Crystal & Symmetry & Theory & Result \\
\hline
TiTa$_{5}$Sn$_{2}$ & P$\bar{4}$m2, No. 115 & DFT (r2SCAN) & formation energy -0.11 eV/atom \\
Fr$_{2}$MnSe$_{2}$ & Ibam, No. 72 & r2SCAN+rVV10 & nearest neighbours (Mn–Se) 2.55 Å; nearest neighbours (Fr–Se) 3.64 Å \\
YTi$_{6}$Sn$_{4}$ & R$\bar{3}$m, No. 166 & DFT (r2SCAN) & resistivity times mean free path along worst axis 38.6 ×10⁻¹⁶ Ω m²; spin polarisation of current -27 % \\
Cs$_{2}$Zn$_{3}$O$_{4}$ & Ibam, No. 72 & DFT (r2SCAN) & distance to the next valence band 0.00 eV \\